According to GGA-PBE, the (10-10) surface of LiMg2 (R32) (4.7 Å film) has a vacuum work function of 3.3 eV.